crystal & space group & system & method & result & lab value \\
\hline
Mn3Ni5 & Cmmm & (221) surface & r2SCAN+rVV10 & surface energy γ 2.50 J m⁻² & - \\
TiHf$_2$N$_2$ & C2/m, no. 12 & - & r²SCAN & magnetic moment 0.00 Bohr magnetons per atom & - \\
zircon-type ScPO4 & I41/amd & - & r²SCAN & density ρ 3.69 g/cm3; E$_{hull}$ (compound itself excluded from the hull) -151 meV per atom; cohesive energy 6.29 eV atom⁻¹ & density = 3.7 g/cm³ (tetragonal) \\
alpha-B$_6$O & - & - & r2SCAN, quasi-harmonic to first order & mean linear thermal expansion coefficient at room temperature from r2SCAN 2.6 ppm/°C; r²SCAN mean coefficient of linear thermal expansion (CLTE) between 300 and 1000 K 5.3 ppm/°C; thermodynamic Gruneisen parameter γ$_{th}$ at room temperature from the r2SCAN meta-GGA 0.76; r2SCAN thermal pressure coefficient at room temperature 1.75 MPa/K & - \\